Calculated properties

| Formula | Symmetry | System | Theory | Remark | Result |
|---|---|---|---|---|---|
| (100) LiSnSb surface | Cmc21, orthorhombic | 8.5 Å film | PBE | doubtful: it includes the strain energy of another functional's geometry | surface energy 0.34 J/m² |
| 2H-cadmium iodide | P-3m1, trigonal | nanosheet, 1 layer | PBE | doubtful: it includes the strain energy of another functional's geometry | formation energy -0.70 eV per atom |
| (001) SnZnSi2O6 surface | C2/c, monoclinic | 10.2 Å film | PBEsol | - | surface energy 0.58 J/m² |
| YHfZrTi | Cm | - | PBE | - | density 7.161 g/cm³; mean distance to the nearest neighbour 3.040 Å; lattice constant a 6.475 Å; lattice constant b 10.15 Å; lattice constant c 6.571 Å; β of the conventional cell 119.2 ° |